Sc<sub>2</sub>Mg<sub>2</sub>Zn<sub>15</sub> (No. 166) was studied in r²SCAN, where its mean Bader basin volume (Sc) equals 13.3 Å³, its mean Bader basin volume (Mg) equals 6.2 Å³ and its mean Bader basin volume (Zn) equals 17.0 Å³. Within r2SCAN+rVV10, C20H18N2O2S2 (P-1) is found to have a mean Bader basin volume (C) of 9.8 Å³, a mean Bader basin volume (H) of 5.7 Å³, a mean Bader basin volume (O) of 18.4 Å³, a mean Bader basin volume (N) of 12.6 Å³ and a mean Bader basin volume (S) of 22.6 Å³. IBr (No. 63) was studied in r2SCAN+rVV10, where its mean Bader basin volume (I) equals 39.8 Å³ and its mean Bader basin volume (Br) equals 33.1 Å³. Sr2AgPuO6 (C2/m) was studied in r2SCAN+U, where its mean Bader basin volume (Ag) equals 16.9 Å³, its mean Bader basin volume (Sr) equals 17.4 Å³, its mean Bader basin volume (Pu) equals 12.9 Å³ and its mean Bader basin volume (O) equals 14.3 Å³. Co<sub>2</sub>P<sub>3</sub>O<sub>10</sub> (No. 11) was studied in r2SCAN+U, where its mean Bader basin volume (Co) equals 8.4 Å³, its mean Bader basin volume (P) equals 2.8 Å³ and its mean Bader basin volume (O) equals 14.4 Å³. Within r2SCAN+U, LiBaCeBr₆ (P3̄1c) is found to have a mean Bader basin volume (Li) of 4.1 Å³, a mean Bader basin volume (Ba) of 29.5 Å³, a mean Bader basin volume (Ce) of 21.1 Å³ and a mean Bader basin volume (Br) of 43.8 Å³. Sc3Ni2Al4 (P-6) was studied in r²SCAN, where its mean Bader basin volume (Sc) equals 11.4 Å³, its mean Bader basin volume (Ni) equals 24.0 Å³ and its mean Bader basin volume (Al) equals 16.7 Å³. Ba3Sr2Si2N6 (C2/c) was studied in r²SCAN, where its mean Bader basin volume (Ba) equals 25.8 Å³, its mean Bader basin volume (Sr) equals 18.6 Å³, its mean Bader basin volume (Si) equals 3.7 Å³ and its mean Bader basin volume (N) equals 19.1 Å³.